Simulation summary

Calculations on Li substituting for Cu in Ca4Cu (P-1) (1 in 6) with DFT (r2SCAN) yield a lattice parameter a of 6.467 Å, a b lattice parameter of 7.407 Å, a cell length c of 8.664 Å, an average distance from the dopant site to its nearest neighbor of 2.597 Å and a volume change per atom of 1.733 %.

With DFT (PBEsol), we obtain for orthorhombic BaNiZnGe₂ (F222) a lattice parameter a of 6.062 Å, a b lattice parameter of 6.060 Å, a cell length c of 10.68 Å, a density of 6.887 g/cm^3, a mean nearest-neighbour distance of 2.654 Å and an average nearest-neighbor distance around Ba (CN = 16) of 3.384 Å.

Calculations on Cu-site Sc in L12 AuCu₃ (Pm3̄m) (1 in 24) with DFT (r2SCAN) yield a lattice parameter a of 3.760 Å, a mean distance between the dopant and its 12 nearest neighbours of 2.723 Å and a volume change per atom of 2.186 %.

Calculations on In-site Cd in orthorhombic AgInHfS₄ (Imma) (1 in 4) with DFT (r2SCAN) yield a lattice parameter a of 7.425 Å, a b lattice parameter of 7.657 Å, a cell length c of 11.10 Å, a mean distance between the dopant and its 6 nearest neighbours of 2.705 Å and a volume change per atom of 0.188 %.

Calculations on monoclinic Ga₂Al₂P₃As (Pm) with DFT (r2SCAN) yield a lattice parameter a of 6.759 Å, a b lattice parameter of 3.901 Å and a cell length c of 6.760 Å.

Calculations on Se substituting for S in zinc-blende CdS (F-43m) (1 in 16) with DFT (PBEsol) yield a lattice parameter a of 5.848 Å, a mean distance between the dopant and its 4 nearest neighbours of 2.619 Å and a volume change per atom of 0.822 %.

With DFT (r2SCAN), we obtain for BaSbAs (P3m1) a lattice parameter a of 4.859 Å and a cell length c of 4.815 Å.

Calculations on trigonal In₇GaSe₈ (P3m1) with r²SCAN+D3(BJ) yield a lattice parameter a of 3.988 Å and a cell length c of 33.58 Å.

Calculations on tetragonal Ti₅Ni₃ (P4/mmm) with DFT (r2SCAN) yield a lattice parameter a of 2.980 Å and a cell length c of 12.83 Å.

Calculations on Ga-site Ge in hexagonal Hf₆RuGa₂ (P6̄2m) (1 in 6) with DFT (r2SCAN) yield a lattice parameter a of 7.820 Å, a cell length c of 3.319 Å, a mean distance between the dopant and its 11 nearest neighbours of 2.992 Å and a volume change per atom of -0.198 %.

With DFT (r2SCAN), we obtain for Rb substituting for Sr in Sr2ZrTiO6 (C2/m) (1 in 6) a lattice parameter a of 9.857 Å, a b lattice parameter of 5.696 Å, a cell length c of 5.709 Å, a mean distance between the dopant and its 5 nearest neighbours of 2.861 Å and a volume change per atom of 1.251 %.

With DFT (r2SCAN), we obtain for Au-site Ni (site 3 of 3) in orthorhombic Pd₂Au₅Zn (Pbam) (1 in 20) a lattice parameter a of 5.712 Å, a b lattice parameter of 11.44 Å, a cell length c of 3.958 Å, a mean distance between the dopant and its 12 nearest neighbours of 2.792 Å and a volume change per atom of -1.312 %.

With DFT (r2SCAN), we obtain for Hf substituting for Sc (site 1 of 2) in Sc2TiO5 (Cmc21) (1 in 12) a lattice parameter a of 3.856 Å, a b lattice parameter of 10.15 Å, a cell length c of 10.27 Å, a mean distance between the dopant and its 6 nearest neighbours of 2.080 Å and a volume change per atom of 0.670 %.

Calculations on Zn-site Ag in chalcopyrite zinc tin diarsenide (I4̄2d) (1 in 8) with DFT (r2SCAN) yield a lattice parameter a of 5.863 Å, a cell length c of 11.85 Å, a mean distance between the dopant and its 4 nearest neighbours of 2.542 Å and a volume change per atom of 0.681 %.

Calculations on S-site I (next to 2 Mo and 1 V) in a sheet of MoVS₄ (1 in 24) with DFT (r2SCAN) yield a lattice parameter a of 3.199 Å, a b lattice parameter of 5.560 Å, a height difference Δz between the highest and lowest atoms of 3.610 Å, a mean distance between the dopant and its 3 nearest neighbours of 2.781 Å and a per-atom area change ΔA/A0 of 0.817 %.

Calculations on a (110) film of LaCoPdP2 (about 8 Å thick ({100} on the underlying tetragonal axes)) with DFT (PBEsol) yield a lattice parameter a of 4.104 Å, a b lattice parameter of 9.342 Å, a mean nearest-neighbour distance of 2.415 Å and a height difference Δz between the highest and lowest atoms of 6.358 Å.